Calculated properties

When a top Al atom (originally bonded to 5 F) carrying 1 Br (the surface has 1 F fewer) on α-AlF3(11-20) (periodic surface cell, 1.39 nm² in area) is calculated with r2SCAN+rVV10, the q_Bader(Al) is 2.59 e, the displacement of the Al atom toward the vacuum is 0.00 Å, the shortest bond distance from the Al atom to the surface is 1.76 Å and the number of surface bonds retained by the Al atom is 4.